Calculations on LaInTe2 in R-3m with r²SCAN+rVV10 yield a ⟨q_Bader⟩(La) of 1.70 e, a ⟨q_Bader⟩(In) of 0.55 e and a ⟨q_Bader⟩(Te) of -1.13 e.
With r²SCAN+rVV10, we obtain for rhombohedral ordered Mg0.5Hg0.5I in R-3m, #166 a ⟨q_Bader⟩(Mg) of 1.68 e, a ⟨q_Bader⟩(Hg) of -0.01 e and a ⟨q_Bader⟩(I) of -0.83 e.